Simulation summary

Task: estimate the rev-vdW-DF2//r2SCAN+rVV10 result for tetrakis(tert-butoxo)hafnium adsorbed on a-Si3N4 slab terminated by NH2 (4.3 nm⁻²) and NH (4.3 nm⁻²) (cell footprint 2.33 nm²) (remark: not checked against measurements; one patch of a glass that a learned potential made; the slab has a lower form).
Answer: adsorption energy for molecular (undissociated) adsorption, negative if favourable -1.13 eV

Task: estimate the r2SCAN+rVV10 result for HCl* on hexagonal La2O3(0001) hydroxylated to 10.0 OH per nm² (coverage 0.83 per nm², reacted: split into Cl (on La) and H (on O), 1 Cl-H bond opened) (remark: not checked against measurements; one of several forms of this termination; the surface is metastable, as it has a lower form; other products may be lower).
Answer: energy change on reactive adsorption of the gas-phase molecule (negative if exothermic) -2.22 eV

Task: estimate the r2SCAN meta-GGA result for molybdenum on a rhodium site at a coherent twin boundary (CTB) on (111) in Rh (rhodium) (space group Fm-3m) (remark: this method missed its lab check).
Answer: change in fault energy per 1% of sites, estimated for a dilute random solid solution -8.3 mJ/m²

Q: What does HSE06-D3(BJ)//r2SCAN+rVV10 give for the reaction In(CH3)3(g) → In(CH3)2* + CH3* (dissociative adsorption; In(CH3)2 goes to the N rest atom and CH3 to the Al adatom) at an adatom and the nearest rest atom (bare Al and bare N) on 2×2 Al adatom structure of clean AlN(000-1) (cell cross-section 1.00 nm² parallel to the surface) (remark: not checked against measurements; other bonds change too)?
A: The reaction energy relative to the separated reactants is -5.15 eV.

Q: What does PBE0-D3(BJ)//ωB97X-D3(BJ) give for gaseous RuMe⁻ (triplet, anion of: methylruthenium) (remark: the singlet is spin-contaminated, so the true gap is probably about twice this)?
A: The triplet-to-singlet electronic energy change is 0.54 eV.

Task: estimate the LAK on r2SCAN geometries result for an O atom (bonded to 2 Ga and 1 Zn at 1.83 to 2.07 Å) in amorphous multicomponent oxide with In, Ga and Zn cations in a mole ratio of 1:4:1 (sample 1, generated by quenching, no defect introduced) (remark: such values missed their lab check; a learned potential made the glass).
Answer: ¹⁷O quadrupolar coupling constant C_Q 4.48 MHz

Q: What does r2SCAN-D4//PBE0-D3(BJ) give for the gas-phase reaction SiBr4 → SiBr3 + Br?
A: The bond dissociation enthalpy at 298 K is 351.8 kJ/mol.

Task: estimate the rev-vdW-DF2 result for CHCC adsorbed on N-terminated ε-TaN(10-11).
Answer: minimum adsorbate–surface C–Ta distance 2.11 Å, r_max(C–C), adsorbate-internal bonds 1.33 Å and intra-adsorbate C–H bond length 1.09 Å

Q: What does rev-vdW-DF2 give for chd adsorbed on Ir(111) precovered with 11.6 F per nm² (1.03 nm² cell, chd: 1,3-cyclohexadiene)?
A: The minimum adsorbate–surface C–Ir distance is 2.22 Å, the minimum adsorbate–surface H–Ir distance is 1.88 Å, the r_max(C–C), adsorbate-internal bonds is 1.51 Å and the intra-adsorbate C–H bond length is 1.18 Å.

Task: estimate the RPBE//rev-vdW-DF2 result for the Si-terminated TiSi(210) slab with C2H5 adsorbed (bulk axes b < c < a) (remark: the same calculation in rev-vdW-DF2 missed its lab check).
Answer: formation energy referenced to gas-phase CH4 and H2 1.75 eV

Task: estimate the optB88-vdW//rev-vdW-DF2 result for the reaction Ti(C6H6)2(g) + Al(C2H5)3(g) → TiAl(s) + 3/2 C6H6(g) + 9/2 C2H4(g) (remark: this method missed its lab check, putting depositions too far uphill).
Answer: E_elec(products) − E_elec(reactants) 2.29 eV, Gibbs reaction energy at 200 °C, all gases at 1 bar each -0.63 eV, Gibbs reaction energy at 300 °C, all gases at 1 bar each -1.19 eV and Gibbs reaction energy at 400 °C, all gases at 1 bar each -1.75 eV

Q: What does ωB97M(2) with measured sublimation enthalpies and rev-vdW-DF2's formation energy of the solid give for the reaction TaI5(g) + 14 AlH(CH3)2(g) → Al3Ta(s) + 15/2 Al(CH3)3(g) + 2 Al(CH3)2I(g) + 3/2 Al(CH3)I2(g) + 7 H2(g) (remark: the same calculation in ωB97M-V missed its lab check)?
A: The ΔH(298 K) of reaction is -9.05 eV.